rev-vdW-DF2 on r2SCAN+rVV10 geometries run on a-SiCN:H (21 at.% H, Si46N32C26H28), one N2 molecule, at the diffusion bottleneck of one model cell, within a ring of 11 silicon, 5 carbon and 6 nitrogen atoms, centred 1.77 Å from the nearest atom of the undistorted glass, with a closest contact of 2.08 Å between N and H (remark: not checked against measurements; the glass is a bond-switching model; for the intact gas, which may also react with the glass; counted from a lower form of the glass; the top is approximate, as no saddle converged) finished: barrier to diffusion (highest point of the easiest path through the glass, relative to the lowest site) = 0.92 eV